First-principles data

Task: estimate the HSE06-D3(BJ)//r²SCAN+rVV10 result for the etch step (*Si)(*SiH)SiF2 + HF(g) + HF(g) → (*SiH)SiF3 + *SiH + HF(g) (HF breaking the Si-Si back bond, with a second HF as the proton's relay; once the site has reacted with 1 HF) on H/Si(110) at a coverage of one H on every top-layer Si atom (cell area 1.25 nm²) (remark: its k-points omit Γ, so the gap may be too wide).
Answer: computed thin-slab bandgap (before the etch step, surface states included) 2.49 eV, HOMO level of the slab before the etch step (E_vac = 0) -5.75 eV, pre-reaction lowest unoccupied energy level of the slab with respect to vacuum -3.26 eV, computed electronic gap of the thin product slab (surface states included, no gas-phase products present) 2.55 eV, highest occupied energy level of the slab relative to vacuum after the reaction step and removal of any gaseous product -6.03 eV and lowest unoccupied energy level of the slab relative to vacuum after the reaction step and removal of any gaseous product -3.48 eV

Q: What does ωB97M-V with measured sublimation enthalpies and rev-vdW-DF2's formation energy of the solid give for the formation of solid MoSi₂ from MoO₂Cl₂(g) and 3 SiH₄(g) with release of SiCl₂(g), 4 H₂(g) and 2 H₂O(g) (remark: this method missed its lab check)?
A: The reaction enthalpy ΔH at T = 298 K is -3.08 eV.

Task: estimate the r²SCAN-D4//ωB97X-D3(BJ) result for gaseous Ir(Me-amd)(cod) (name: (1,5-cyclooctadiene)(N,N'-dimethylacetamidinato)iridium) (remark: not checked against measurements).
Answer: vertical ionization potential 6.47 eV and AIE 6.23 eV

Q: What does r²SCAN+rVV10 give for (Zn, Si)-codoped w-GaN with Zn on 16.7% and Si on 16.7% of cation sites (unstressed, disorder represented by a single Ga₃₂Zn₈Si₈N₄₈ quasirandom cell) (remark: not checked against measurements)?
A: The piezoelectrically stiffened longitudinal sound velocity along the c axis is 8.35 km/s.

Q: What does ωB97M-V/SMD//B3LYP-D4 give for the fourth transition state in the aqueous cleavage of the Si-N bond of SiF3-NHSi(OH)3 (a cluster model of silicon nitride) by HF (3 further explicit waters, etchant at 1 mol/L, associative path; at this point: Si-N breaks)?
A: The IAO-derived charge of the silicon center is 2.08 e and the IAO charge q(N) of the leaving atom is -1.05 e.

Task: estimate the HSE06 on r²SCAN geometries result for an O atom (bonded to 1 In and 3 Zn; 2.54 Å from the defect) at an O vacancy (charge +2; the missing O was bonded to 1 In and 3 Zn; nearest metals Zn at 2.1 Å, In at 2.2 Å, Zn at 2.7 Å, Zn at 2.8 Å and Ga at 3.3 Å) in low-density non-crystalline InGaZnO₄ (mass density 5.53 g/cm³) (remark: such values missed their lab check; a learned potential made the glass).
Answer: electric quadrupole coupling constant C_Q of the O-17 nucleus -3.62 MHz

Task: estimate the ωB97M-V//ωB97X-D3(BJ) result for removal of one neutral oxygen atom from gaseous PdO₂⁻ to leave PdO⁻ (remark: not checked against measurements; a ground state's spin is unsure; spin-contaminated).
Answer: dissociation energy D_0 3.88 eV

Q: What does ωB97M-V/SMD//B3LYP-D4 give for hydrolysis of the Ge–Te bond in the GeTe cluster model GeH₂(OH)-TeGeH₃ by H2O in aqueous solution (direct pathway with no adduct intermediate, in pure water, 3 extra water molecules treated explicitly) (remark: this method missed its lab check; the change with temperature is unreliable)?
A: The Gibbs free energy barrier at 80 °C (largest rise from the reactants or any preceding minimum) is 77.2 kJ/mol, the log10 of the Eyring rate constant per bond (s⁻¹) in pure water at 80 °C is 1.4, the Gibbs free energy barrier at 160 °C (largest rise from the reactants or any preceding minimum) is 91.3 kJ/mol and the log10 of the Eyring rate constant per bond (s⁻¹) in pure water at 160 °C is 1.9.

Task: estimate the ωB97M-V/SMD//B3LYP-D4 with no outer waters and a literature proton hydration energy result for the aqueous equilibrium [Sc(NH3)(H2O)7]³⁺ ⇌ [Sc(NH3)(OH)(H2O)4]²⁺ + 2 H2O + H⁺ (remark: this method missed its lab check; the method's mean absolute error on like measurements is 4.1 log units).
Answer: acidity constant pK_a at 25 °C -4.0 and standard Gibbs free energy of reaction at 25 °C -22.8 kJ/mol

Task: estimate the G0W0@r²SCAN + r²SCAN relaxation energies result for a lead-for-hafnium substitution (PbHf) in orthorhombic HfZrO₄ (HZO) [Cmmm, no. 65] (remark: spin-orbit coupling matters here, and is left out; the host's gap may be too narrow; not converged with the cell's size; not checked against measurements).
Answer: transition level ε(0/2−) measured from the VBM 2.85 eV

Q: What does RPBE-D3//r²SCAN+rVV10 give for Al(OEt)3 adsorbed on α-cristobalite SiO2(101) with 4.9 single silanols per nm² (coverage 0.61 × 10¹⁴ cm⁻², molecular state) (remark: the same calculation in r2SCAN+rVV10 missed its lab check; counts from the monomer, though the vapour can be largely dimers)?
A: The adsorption energy, negative when adsorption is favourable is -1.76 eV.

Task: estimate the PBEsol on HSE06 geometries result for the hydrogen-magnesium pair (Hᵢ–Mg(Si)) in 4H-silicon carbide [P6₃mc, no. 186] (4H polytype, charge state +1, S = 1, at the quasi-cubic Si site, approximately Cs symmetry) (remark: such values missed their lab check; not corrected for spin contamination; values under 150 MHz may be the supercell's).
Answer: electron spin dipole-dipole part of the fine-structure parameter D 1038 MHz and magnitude of the spin-spin contribution to the fine-structure parameter E 81 MHz

Task: estimate the r2SCAN result for a Si dangling bond (backed by three N) near the interface of SiO2 on Si3N4 (a-Si₃N₄ side of interface 1, d = 6.8 Å) (remark: one site in one model; the glass itself may hold the carrier; a lower state of another sort isn't counted; the same calculation in HSE06 missed its lab check).
Answer: trap energy E_T − E_V for the +1/-1 transition, with respect to the a-Si₃N₄ valence band 2.80 eV

Task: estimate the r²SCAN+rVV10 result for the reaction AlMe* → Al* + Me* (further dissociation; following AlMe3 → AlMe2* + Me* and then AlMe2* → AlMe* + Me*; the grafted Al is bonded to four Mo of the surface) on bare Mo(110) (1.12 nm² cell).
Answer: zero-point energy correction to the activation energy -0.02 eV

Task: estimate the PBEsol ΔSCF on r²SCAN+rVV10 geometries result for a Pt atom (bonded to 8 C) of intact adsorbed Pt(MeCp)Me3 on uncovered (111) face of CoSi₂ with a terminal silicon–cobalt–silicon trilayer (coverage = 0.91/nm2) (remark: not checked against measurements; a charge-transfer final state, so the main line may lie higher; less sure for a transition metal in a compound).
Answer: core-level Pt 4f7/2 binding-energy shift (relative to Pt bonded to 8 C in gaseous Pt(MeCp)Me3, after adding the adsorbate-free surface's work function) -0.26 eV

Q: What does DD-RSH-CAM give for a hydrogen-for-selenium substitution (HSe) in cristobalite-like germanium diselenide [I4̄2d, no. 122] (remark: this method missed its lab check)?
A: The q_max (stable charge states) is 1 e and the lowest stable charge state is -1 e.

Task: estimate the RPBE ΔSCF on r²SCAN+rVV10 geometries result for a Si atom (in C6H14NSi; bonded to N, and to 3 Ir of the surface) of reacted SiH3(NiPr2) (split into C6H14NSi (on Ir) and 3 × H (on Ir)) on adsorbate-free Ir(111) (coverage = 0.98/nm2) (remark: its lab check passed, but had no case like this; other products may be lower).
Answer: E_B(Si 2p3/2) (E_F = 0, calibrated to one experimental line) 99.75 eV

Q: What does B2GP-PLYP-D3(BJ)//ωB97X-D3(BJ) give for the gas-phase ion-pair formation e⁻ + PtCp(OH) → Pt(OH)⁻ + Cp⁺ + e⁻ (remark: not checked against measurements)?
A: The thermodynamic energy threshold E_thr at 0 K is 10.01 eV.

Task: estimate the r²SCAN on r²SCAN+rVV10 geometries result for an Al atom (in C2H5Al; bonded to C, and to 3 O of the surface) of the adsorbed product of the step O-H* + O-AlEt2* → (O)2AlEt* + C2H6 (earlier: AlEt3 monomer binds at O-H and loses Et as C2H6) on hydroxylated α-Al₂O₃(0001) slab carrying 15.3 bridging OH groups per square nanometer of surface (coverage = 0.73/nm2) (remark: the product may have lower forms).
Answer: Al Bader charge (ground state) 2.40 e, Bader atomic charge q(Al) in the core-hole final state, hole charge counted 2.71 e and adsorbate Bader electron gain in the core-hole state (overstates charge transfer) 0.36

Task: estimate the r2SCAN result for an In atom (bonded to 6 O; to 5 O without the defect; 3.84 Å from the defect) at interstitial H (charge -1; as H on metal; nearest metals Ga at 1.5 Å, In at 2.3 Å, In at 2.9 Å, In at 3.1 Å and In at 3.3 Å) in amorphous In-Ga-Zn oxide (In:Ga:Zn = 2:1:1) (remark: such values missed their lab check, which had only other elements; a learned potential made the glass; usually not the lowest form at this charge; includes a lasting rearrangement of the glass).
Answer: ¹¹⁵In quadrupolar coupling constant C_Q -162 MHz and EFG asymmetry parameter η 0.34

Task: estimate the BEEF-vdW on rescaled rev-vdW-DF2 geometries result for Cl in place of one Ru atom 4.2 Å below the Ru/Si-terminated CsCl-type RuSi(110) surface (remark: the same calculation in rev-vdW-DF2 missed its lab check on pure metals).
Answer: incorporation energy of Cl in place of Ru (Cl supplied by gaseous HCl minus ½ H₂, displaced atom going to crystalline Ru) 6.50 eV

Q: What does CCSD(T)//ωB97X-D3(BJ) give for gaseous SrCl2 (name: strontium dichloride) (remark: not checked against measurements)?
A: The vertical ionization potential is 10.50 eV, the AIE is 9.38 eV, the vertical electron affinity is 0.97 eV, the EA (adiabatic) is 1.12 eV and the negative-ion vertical detachment energy is 1.26 eV.

Task: estimate the harmonic transition-state theory on RPBE//rev-vdW-DF2 result for HCO(ads) → CO(ads) + H(ads) on RhAl(110) with mixed Al/Rh termination.
Answer: log10(k_f/s⁻¹) at 200 °C 6.8, log10(k_f/s⁻¹) at 300 °C 8.0, log10(k_f/s⁻¹) at 400 °C 8.7 and common logarithm of the rate constant of the back reaction in s⁻¹ per site, at 300 °C and unit coverages -3.8

Q: What does r2SCAN give for a Ga atom (bonded to 6 O; 3.72 Å from the defect) at an O vacancy holding one H (charge -1; as H on metal; the missing O was bonded to 1 In and 2 Ga; nearest metals In at 1.5 Å, Ga at 1.7 Å, Ga at 2.7 Å, Ga at 3.5 Å and In at 3.7 Å) in amorphous oxide of In and Ga in the atomic ratio 1:1 (remark: not checked against measurements; a learned potential made the glass; metals trap two of the electrons, and in HSE06 such forms are almost never as stable as charge +1; without the cell's charged background, about 0.2 eV higher per unit of positive charge; with the core hole its sign may differ)?
A: The Ga 1s BE shift (initial state only) vs. mean Ga BE of the defect-free film is -0.10 eV and the initial-state contribution to the Ga 1s binding energy shift, referenced to the same atom with no defect present is 0.18 eV.

Q: What does RPBE//r²SCAN+rVV10 give for the etch step (*N)SiF3 + H(g) → *NH + SiF3(g) (H• breaking the last Si-N back bond, from the N side; once the site has reacted with 2 HF) on amorphous Si3N4 with 4.3 F and 4.3 NH per nm² (at a site with one Si that starts bonded to F at 1.57, F at 1.58, F at 1.58 and N at 1.67 Å, whose 1.67 Å bond breaks, 1.16 nm² cell) (remark: not checked against measurements; its edge-sharing tetrahedra may be unusually reactive; one patch of a glass that a learned potential made; one site of one small amorphous model; the surface is metastable, as it has a lower form)?
A: The E_rxn (non-interacting products minus non-interacting reactants) is -0.16 eV, the final-state energy relative to the separated reactants (products still adsorbed) is -0.25 eV and the E_des of the gaseous product is 0.09 eV.

Task: estimate the HSE06 (relaxed in HSE06) + transition-state theory with r²SCAN prefactors result for a doubly H-occupied O vacancy in amorphous In₂O₃ (mean across sites) (remark: a learned potential made the glass; not checked against measurements; in r2SCAN it would probably ionise first at some sites).
Answer: lg(k/s⁻¹) for the lowest-barrier H jump from metal to metal at 100 °C in charge state 0 3.6, lg(k/s⁻¹) for the lowest-barrier H jump from metal to metal at 250 °C in charge state 0 6.2 and lg(k/s⁻¹) for the lowest-barrier H jump from metal to metal at 400 °C in charge state 0 7.7

Task: estimate the LDA result for the AbA BcB AbA BcB polytype of 4-layer WSe₂ (registry given bottom first, anions in caps) (remark: not checked against measurements).
Answer: computed energy gap 1.0 eV

Q: What does LAK give for Lu3Cu4Ge4 [Immm] (r2SCAN structure, axes a < b < c)?
A: The average Fermi velocity is 6.76 ×10⁵ m/s.

Q: What does r²SCAN+rVV10 give for a freestanding AlN thin film with (112̄0) orientation and 10 cation layers derived from the wurtzite structure (P63mc) (clean surface) (remark: not checked against measurements)?
A: The ⟨M–N⟩ bond length of 3-coordinated surface N atoms is 1.81 Å and the mean Bader charge of 3-coordinate nitrogen at the surface is -2.34 e.

Task: estimate the HSE06 result for interstitial tantalum (Taᵢ) in zinc-blende gallium phosphide [F4̄3m, no. 216] (remark: a lower state may be missing; a further charge may be stable; this method missed its lab check).
Answer: q_max (stable charge states) 2 e and lowest stable charge state -1 e

Task: estimate the HSE06 on r²SCAN geometries result for an O atom (neighbours Ga at 1.97 Å (which has 3 O), Zn at 2.01 Å (4 O), In at 2.15 Å (4 O), In at 2.32 Å (6 O); 2.5 Å from the defect) at an O vacancy (charge 0; the missing O was bonded to 1 In, 1 Ga and 1 Zn; nearest metals Ga at 1.5 Å, Zn at 1.6 Å, In at 2.2 Å, Zn at 3.3 Å and Zn at 3.4 Å) in amorphous In-Ga-Zn-O (In:Ga:Zn = 2:1:2) (remark: such values missed their lab check; a learned potential made the glass).
Answer: electric quadrupole coupling constant C_Q of the O-17 nucleus 1.83 MHz and EFG asymmetry parameter η 0.38

Task: estimate the ωB97M-V/C-PCM//B3LYP-D4 result for the aqueous cleavage of the Si-O bond of Si-OH at a corner of the cube Si8O12, whose other corners bear H (a cluster model of SiO2) by HF2⁻ (microsolvated by 3 extra waters, 1 mol/L etchant, associative route) (remark: this method missed its lab check).
Answer: Gibbs free energy barrier at 25 °C (largest rise from the reactants or any preceding minimum) 59.8 kJ/mol and log10 of the Eyring rate constant per bond (s⁻¹) at 25 °C and 1 M etchant 2.3